Simulation summary

1. SeO2 (space group Fm-3m): MACE-MPA-0+D3(BJ) (machine-learned potential) elastic Debye temperature 370.7 K
2. B5N4As (space group Imm2): PET-MAD-S 1.6 (machine-learned potential) elastic Debye temperature 1340 K
3. Ni₅Zn (space group No. 155): PET-OMat-S (machine-learned potential) elastic Debye temperature 416.2 K
4. AsCl₆Cs₂Cu (space group No. 225): PBEsol elastic Debye temperature 213.0 K
5. BaOSe₂Si (space group No. 19), at the lattice parameters of SrSiOSe₂: PBEsol elastic Debye temperature 242.8 K
6. NiSi₃Ti (space group No. 65): PBEsol elastic Debye temperature 578.8 K
7. CdNa₂Pb (space group No. 63): PBEsol elastic Debye temperature 149.6 K
8. In2S3 (space group P21/m): PBEsol elastic Debye temperature 212.0 K
9. Nb3Ga4 (space group Immm): r2SCAN elastic Debye temperature 392.6 K
10. AlAuCu₂ (space group No. 123): PBEsol elastic Debye temperature 301.9 K
11. ordered In₀.₄Ga₀.₆As (space group No. 44): GFN1-xTB (tight binding) elastic Debye temperature 240.1 K
12. Ba₄BiBrTe₂ (space group No. 139): r2SCAN elastic Debye temperature 165.6 K
13. AlNbTi₂ (space group No. 123), at the lattice parameters of Ti₂MoAl: PBEsol elastic Debye temperature 435.0 K
14. indium antimonate (space group No. 63): r2SCAN elastic Debye temperature 300.7 K
15. LaSiZn (space group No. 187): LDA elastic Debye temperature 386.0 K
16. AuHgSc (space group No. 194): MACE-MPA-0 (machine-learned potential) elastic Debye temperature 191.8 K
17. PdPtRh₆ (space group No. 65): PBEsol elastic Debye temperature 452.9 K
18. Ga₃Pt₅ (space group No. 55): r2SCAN elastic Debye temperature 237.7 K
19. ordered SrZr₀.₅Hf₀.₅O₃ (space group No. 12): PBEsol elastic Debye temperature 496.4 K
20. CsIrS2 (space group P63/mmc): LDA elastic Debye temperature 293.8 K
21. Mo₅Ta₆W (space group No. 71): r2SCAN elastic Debye temperature 297.4 K
22. Hg₂LiS₄Tl (space group No. 121): PBEsol elastic Debye temperature 173.1 K
23. InGa4Sb5 (space group Imm2): PET-OMat-S (machine-learned potential) elastic Debye temperature 226.2 K
24. TiFeGa (space group I4mm), on the lattice of VFeGa: HSE06 elastic Debye temperature 513.1 K